Simulation summary

| Compound | Space group | System | Method | Remark | Result |
|---|---|---|---|---|---|
| the reaction CH3CH2I* → CH2CH2I* + H* on Mo(110) precovered with 8.9 Cl per nm² | - | 1.12 nm² cell | r2SCAN+rVV10//rev-vdW-DF2 | the same calculation in rev-vdW-DF2 missed its lab check on clean surfaces' barriers; the barrier may be too high, as the path starts above the reactants' lowest state; the layer rearranges into a higher form than its reference, and a lower one may exist; the clean surface's value is doubtful; it binds differently on the clean surface | transition-state destabilisation relative to the clean surface, both energies referenced to the gas (positive = less stable) 2.80 eV |
| amorphous InGaZnO4 with 6.9 OH per nm² | - | band of the O-H stretch of OH bonded to two Zn (one mode per cell) at the reacting site before the step O-H* + MoO2Cl2 → O-MoO2Cl* + HCl, 1.2 nm² cell | r2SCAN+rVV10 | one small patch, and a learned potential made the glass | average length of the stretching bonds 0.965 Å; bond-parallel Cartesian force constant k∥ between the two bonded atoms 48.8 eV/Å² |
| NiSi2 | Fm-3m | interstitial N, under 1 bar each of NH3 and H2, if no compound forms | PBEsol on rescaled r2SCAN geometries | not checked against measurements | log10 of the equilibrium concentration of dissolved N in atoms per host atom at 100 °C -29.4; log10 of the equilibrium concentration of dissolved N in atoms per host atom at 400 °C -15.3; log10 of the equilibrium concentration of dissolved N in atoms per host atom at 800 °C -8.6 |
| C (carbon) | #227 | N_C-Be_C complex, lowest-energy configuration for each charge state | HSE06 hybrid DFT | - | lowest of the three principal elastic dipole components, charge +1, Fermi level pinned to the VBM (positive = lattice dilation) 7.5 eV; elastic dipole tensor, middle principal component, q = +1, EF at VBM, positive if the defect expands the lattice 7.5 eV; largest eigenvalue of the defect force-dipole tensor at charge +1, with the Fermi level at the valence band edge (positive when the defect expands the lattice) 15.9 eV |
| bare Al(111) | - | ordered monolayer of the thiol C6H5F9S (R-SH → RS* + ½ H2, R = 1H,1H,2H,2H-perfluorohexyl), 2.9 molecules per nm², 1 per cell | BEEF-vdW on rev-vdW-DF2 geometries | not checked against measurements; a thicker slab binds a little more weakly | energy of reaction per attached molecule starting from the unfunctionalised substrate and the gas (negative if downhill) -1.45 eV |
| substitutional Ti on an Ga site near the amorphous Al2O3/amorphous InGaZnO4 interface | - | 0.5 Å from interface 2 in a-InGaZnO4, coordinated by 5 O | HISS | one site in one model; shallow levels aren't counted | thermodynamically stable charge state for all Fermi levels in the gap of amorphous InGaZnO4 1 e |
| elementary step Al(CH3)2Cl* → Al(CH3)2* + Cl* on Al3Ti(110) (Al termination) with N(CH3)2 pre-adsorbed at 3.6 per nm² | - | periodic surface cell of 1.4 square nanometres | RPBE//rev-vdW-DF2 | an adsorbed state may be short-lived; the layer rearranges into a higher form than its reference, and a lower one may exist; the reactant is unbound in this method, so this means little | activation energy from the adsorbed reactant 0.91 eV |
| rutile SnO2 | P42/mnm | Al on Sn's site next to Sb on Sn's site, in its lowest form at each charge | HSEsol | not checked against measurements | lowest principal elastic dipole moment at charge 0 (positive sign: defect expands the lattice) -19.2 eV; intermediate principal elastic dipole component, charge 0 (sign convention: positive = expansive) -14.9 eV; maximum eigenvalue of the elastic dipole tensor Pij for q = 0 (positive = expansive) -11.3 eV |
| vitreous Ta2O5 | - | reaction Ta-O + CH3OH → Ta-OCH3 + H-O of one molecule with one Ta-O bond, representative scissile bond of 1.84 Å, attacked Ta center 6-fold coordinated by O, departing O 2-fold by Ta with a bond angle of 145° | r2SCAN+rVV10 | not checked against measurements; a learned potential made the glass; other bonds change too; the search is unsure in glasses with a metal; includes a lasting rearrangement of the glass | E(pre-reaction complex) − E(empty glass) − E(free molecule) 0.38 eV |
| Co atom adsorbed on the surface of a freestanding 1T-HfS2 monolayer | - | - | HSE06 hybrid DFT | such sites, shapes and spins missed their lab check | net spin polarization N_↑ − N_↓ in the +2 charge state 3 μB; minimum Co–S distance for defect charge +2 2.27 Å; h_Co above the outer atomic plane (q = +2) 0.99 Å; QB(Co) at q = +2 1.07 e; net spin polarization N_↑ − N_↓ in the +1 charge state 2 μB; minimum Co–S distance for defect charge +1 2.26 Å |
| aminated monoclinic HfO2(001), with 3.8 bridging NH2 and 3.8 bridging OH per nm² | - | F atom (bonded to C; one of 6 alike) of intact adsorbed hexafluoroacetylacetone (enol), coverage 0.95 per nm² | r2SCAN ΔSCF on r2SCAN+rVV10 geometries | its lab check passed, but had no case like this; the surface is metastable, as it has a lower form; at best metastable, as a reacted form is lower; a bond of the surface opens | F 1s binding energy (referenced to the vacuum level of the adsorbate-free surface, calibrated to one measured line) 692.60 eV |
| direct dissociation of CF* to adsorbed C and adsorbed F over Rh(100) | - | - | RPBE//rev-vdW-DF2 | - | activation energy from the adsorbed reactant 1.00 eV |
| the reaction Ir(CH2CHCHCH2)(Cp)* → Ir(CH2CHCCH2)(Cp)* + H* on Ir(111) precovered with 7.4 O per nm² | - | 1.61 nm² cell | r2SCAN+rVV10//rev-vdW-DF2 | the same calculation in rev-vdW-DF2 missed its lab check on clean surfaces' barriers | activation energy from the adsorbed reactant 0.58 eV; transition-state destabilisation relative to the clean surface, both energies referenced to the gas (positive = less stable) 0.14 eV |
| bimolecular gas-phase exchange TaH3Cl2 + SiH4 → TaH4Cl + SiH3Cl | - | - | r2SCAN-D4//ωB97X-D3(BJ) | not checked against measurements | ΔrH(298 K) 128.5 kJ mol⁻¹ |
| clean Cu(110) surface after addition of 1.4 H/nm² | - | recoil ejection of CuH from the surface, collective kick of the CuH unit (shared ligands in) along the surface normal, outward, 7 Cu–Cu and 2 H–Cu bonds to the surface, Cu at −0.51 Å relative to the highest atom, 0.72 nm² cell, 0 K, one 4.787 eV trajectory | r2SCAN molecular dynamics | - | maximum atomic displacement in the slab as the CuH clears the surface 0.22 Å |
| Sn–N bond cleavage in SnF3-NHSn(OH)3 (a cluster model of an oxidized tin nitride surface) by HF in aqueous solution | - | 3 additional explicit waters, etchant concentration 1 mol/L, via initial coordination of the entering group to the metal | ωB97M-V/C-PCM//B3LYP-D4 | this method missed its lab check; rough, as its top isn't a saddle; the metal has fewer neighbors than in many solids, so may react far more easily than its film; the metal may hold too few waters; ωB97M-V's barriers on metals are below measured ones; forms with a further bridge, which can be much lower, were left out | overall free-energy barrier ΔG‡ (25 °C, largest climb from the reactants or any earlier minimum) 88.2 kJ mol⁻¹; log10(k_Eyring/s⁻¹) per bond at 25 °C with 1 mol/L etchant -2.7 |